Within DD-r2SCAN, interstitial tungsten in monoclinic HfO₂ [P2₁/c] (net magnetization 0 μB (q = +6), 1 μB (q = +5)) (remark: an unsure charge correction; such values missed their lab check) is found to have an Eem for electron capture at q = +6 (vertical, if radiative) of 4.29 eV and a vertical defect-to-conduction-band transition energy, initial charge +5 of 6.25 eV.
Within r²SCAN, the vacancy–yttrium complex (v_O–Y_Al) in alpha-Al₂O₃ [R3̄c] (net magnetization 1 μB (q = +3), 0 μB (q = +2)) (remark: one charge would lose its carrier to a band; such energies were too low in their lab check) is found to have an Eem for electron capture at q = +3 (vertical, if radiative) of 6.25 eV and an optical ionization energy (vertical) for hole detrapping from charge +3 of 0.90 eV.
Within HISS, the vacancy–silicon complex (v_In–Si_Ga) in indium gallium zinc oxide (InGaZnO₄) [P2/m] (cation-ordered structure, In site coordinated by 6 O, average distance 2.19 Å, total magnetic moment 2 μB for q = +2 and 1 μB for q = +1) (remark: the same atoms are lower as another defect; such values missed their lab check) is found to have an Eem for electron capture at q = +2 (vertical, if radiative) of 1.55 eV and an optical ionization energy (vertical) for hole detrapping from charge +2 of 2.49 eV.
Within DD-r2SCAN, a substitutional zinc impurity at the gallium site in monoclinic Ga₂O₃ (4-fold O-coordinated Ga site, mean distance 1.84 Å, total magnetic moment 1 μB for q = 0 and 0 μB for q = -1, metastable configuration for q = -1) (remark: such values missed their lab check) is found to have an Eem for electron capture at q = 0 (vertical, if radiative) of 2.28 eV and a vertical defect-to-conduction-band transition energy, initial charge -1 of 4.95 eV.
The vacancy–carbon complex (v_Al–C_N) in w-AlN (spin magnetic moments of 0 and 1 μB in charge states -2 and -3, respectively, metastable in charge state -2) was studied in HISS (remark: the pair isn't bound at some charges; such values missed their lab check), where its Eem for electron capture at q = -2 (vertical, if radiative) equals 2.35 eV, its vertical defect-to-conduction-band transition energy, initial charge -3 equals 3.83 eV, its vertical emission energy for radiative capture of a hole by the defect in charge state -3 equals 2.79 eV and its optical ionization energy (vertical) for hole detrapping from charge -2 equals 4.27 eV.
Within r²SCAN, a substitutional arsenic impurity at the selenium site in zinc-blende ZnSe (net magnetization 1 μB (q = 0), 0 μB (q = -1)) (remark: such energies were too low in their lab check) is found to have an Eem for electron capture at q = 0 (vertical, if radiative) of 1.35 eV and an optical ionization energy (vertical) for hole detrapping from charge 0 of 0.53 eV.
Within HISS, the vacancy–beryllium complex (v_Ga–Be_Ga) in zinc-blende GaAs [F4̄3m] (spin magnetic moments of 3 and 2 μB in charge states -1 and -2, respectively, metastable in charge state -1) (remark: the spin is unsure; the pair isn't bound at some charges; such values missed their lab check) is found to have an Eem for electron capture at q = -1 (vertical, if radiative) of 0.91 eV, a vertical defect-to-conduction-band transition energy, initial charge -2 of 1.39 eV, a vertical emission energy for radiative capture of a hole by the defect in charge state -2 of 0.33 eV and an optical ionization energy (vertical) for hole detrapping from charge -1 of 0.81 eV.
Within HISS, N on O's site in bixbyite In2O3 [Ia-3] (net spin 0 μB at charge +5 and 1 μB at charge +4) (remark: it has rearranged away from the named sites; an unsure charge correction; the same atoms are lower as another defect; such values missed their lab check) is found to have an Eem for electron capture at q = +5 (vertical, if radiative) of 1.41 eV.
The iron–germanium complex (Feᵢ–Ge_Si) in diamond cubic Si [Fd3̄m] (net magnetization 3 μB (q = +1), 2 μB (q = 0)) was studied in HSE06 (remark: the pair isn't bound at some charges; such energies were too low in their lab check), where its Eem for electron capture at q = +1 (vertical, if radiative) equals 0.26 eV, its vertical defect-to-conduction-band transition energy, initial charge 0 equals 0.47 eV, its vertical emission energy for radiative capture of a hole by the defect in charge state 0 equals 0.67 eV and its optical ionization energy (vertical) for hole detrapping from charge +1 equals 0.88 eV.
Within DD-r2SCAN, a substitutional tantalum impurity at the titanium site in rutile (TiO₂) (net magnetization 0 μB (q = +1), 1 μB (q = 0)) (remark: depends on the cell's size; the host also self-traps holes; such values missed their lab check) is found to have a vertical emission energy for radiative capture of a hole by the defect in charge state 0 of 2.37 eV.
C on O's site in hexagonal La2O3 [P-3m1] (net spin 1 μB at charge +3 and 2 μB at charge +2, in a metastable form at charge +2) was studied in DD-r2SCAN (remark: one charge is never the lowest (negative U); such values missed their lab check), where its Eem for electron capture at q = +3 (vertical, if radiative) equals 0.38 eV and its vertical defect-to-conduction-band transition energy, initial charge +2 equals 2.75 eV.
Within DD-r2SCAN, a substitutional copper impurity at the gallium site in zinc-blende GaP (net magnetization 1 μB (q = -1), 0 μB (q = -2)) (remark: such values missed their lab check) is found to have an Eem for electron capture at q = -1 (vertical, if radiative) of 1.34 eV, a vertical defect-to-conduction-band transition energy, initial charge -2 of 1.60 eV, a vertical emission energy for radiative capture of a hole by the defect in charge state -2 of 0.75 eV and an optical ionization energy (vertical) for hole detrapping from charge -1 of 1.01 eV.
The hydrogen–vacancy complex (Hᵢ–v_Si) in zinc-blende SiGe [F4̄3m] (ordered compound, not a random alloy, M_tot(q = 0) = 1 μB, M_tot(q = -1) = 2 μB) was studied in HSE06 (remark: the spin is unsure; such energies were too low in their lab check), where its Eem for electron capture at q = 0 (vertical, if radiative) equals 0.48 eV, its vertical defect-to-conduction-band transition energy, initial charge -1 equals 0.79 eV, its vertical emission energy for radiative capture of a hole by the defect in charge state -1 equals 0.31 eV and its optical ionization energy (vertical) for hole detrapping from charge 0 equals 0.61 eV.
Within HISS, a substitutional arsenic impurity at the zirconium site in monoclinic ZrO₂ [P2₁/c] (net magnetization 1 μB (q = 0), 0 μB (q = -1)) (remark: one charge is never the lowest (negative U); the host also self-traps holes; such values missed their lab check) is found to have a vertical emission energy for radiative capture of a hole by the defect in charge state -1 of 1.17 eV and an optical ionization energy (vertical) for hole detrapping from charge 0 of 3.85 eV.
Within DD-r2SCAN, Ni on Y's site in cubic Y2O3 [Ia-3] (on the Y site with 6 O neighbours at a mean 2.28 Å, net spin 1 μB at charge 0 and 2 μB at charge -1) (remark: the host also self-traps holes; such values missed their lab check) is found to have a vertical emission energy for radiative capture of a hole by the defect in charge state -1 of 0.66 eV and an optical ionization energy (vertical) for hole detrapping from charge 0 of 3.07 eV.
Within DD-r2SCAN, the hydrogen–vacancy complex (Hᵢ–v_O) in hafnium zirconium oxide (HfZrO₄) [Pc] (2Hf+1Zr-coordinated O site (mean 2.11 Å), net spin polarization 0 μB in the +3 charge state and 1 μB in the +2 charge state) (remark: one charge is never the lowest (negative U); the pair isn't bound at some charges; such values missed their lab check) is found to have an Eem for electron capture at q = +3 (vertical, if radiative) of 1.04 eV and a vertical defect-to-conduction-band transition energy, initial charge +2 of 3.49 eV.